| Crystal | Space group | Case | Method | Result |
|---|---|---|---|---|
| Cd3Mg2STe4 | Cm, No. 8 | - | DD-PBE0 | computed width of the largest electronic gap close to EF 1.728 eV; computed E_gap (HOMO-LUMO) 1.728 eV |
| GaPtU | P-62m, No. 189 | - | PBEsol | electronic DOS in a window of about ±0.4 eV centered on the Fermi energy 1.817 states/eV per atom; spin polarization around the Fermi energy 67.89 %; largest atomic spin magnetic moment 1.770 μB |
| AlAu6Pd2 (110) surface | C2/m, No. 12 | 11.6 Å thick film | HSE06 | work function φ 4.76 eV |
| InTeZr | P4/nmm, No. 129 | selenium-on-tellurium substitution (Se_Te), 1 out of 8 | PBEsol | electronic DOS in a window of about ±0.4 eV centered on the Fermi energy 0.540 states/eV per atom |
| CaPd9Zr2 | P4/mmm, No. 123 | neutral missing palladium atom (V_Pd) (site 3 of 4), 24 atoms/cell | r2SCAN | electronic DOS in a window of about ±0.4 eV centered on the Fermi energy 0.301 states/eV per atom |
| Bi2NiZr4 (101) surface | I4/mcm, No. 140 | 11.5 Å thick film | r2SCAN | computed band gap 0.00 eV |
| AlInMg4Pt2 (11-20) surface | P-6m2, No. 187 | 6.7 Å thick film | SevenNet-0 (machine-learned potential) | γ_surf 0.80 J/m2 |
| KSbSr (11-20) surface | P6_3/mmc, No. 194 | 11.5 Å thick film | rev-vdW-DF2 | ionisation energy 2.99 eV |